formula & system & theory & remark & C_Q (e²qQ/h) of ¹⁷O [MHz] & electric field gradient asymmetry parameter \\
\hline
amorphous InGaZnO4 (cooled at 3 K/ps) & O atom (bonded to 1 In, 1 Ga and 1 Zn; 3.72 Å from the defect) at an O vacancy holding two H (charge +2; as one H on metal and a hydroxyl; the missing O was bonded to 1 In, 1 Ga and 2 Zn; nearest metals Ga at 1.9 Å, Zn at 2.1 Å, Zn at 2.5 Å, In at 2.6 Å and Ga at 3.5 Å) & r2SCAN & such values missed their lab check; a learned potential made the glass; includes a lasting rearrangement of the glass & 4.34 & 0.58 \\